- InAl$_{2}$N$_{3}$ (Cmc2$_{1}$), +1% equibiaxial strain in (001): PET-OMat-S (machine-learned potential) atomic volume 12.3 A^3/atom